r²SCAN run on rhombohedral Mn3Fe2 in R-3m, (11-23) surface finished: work function = 3.73 eV
r²SCAN run on orthorhombic potassium manganate in Pnma, (102) surface finished: work function = 3.64 eV
r2SCAN+D4 run on rhombohedral Sb3AsTe3 in R-3m, (0001) surface finished: work function = 4.26 eV
LDA run on monoclinic Bi3TeS6 in P2_1/m, (10-1) surface finished: work function = 5.22 eV